[HSE06] ordered In0.25Ga0.25Al0.5Sb [P1, #1], Cm order with 54% unlike pairs (remark: doubtful: it includes the strain energy of another functional's geometry): energy per atom referenced to the Cm-ordered phase with 46% unlike pairs = 1.215 meV/atom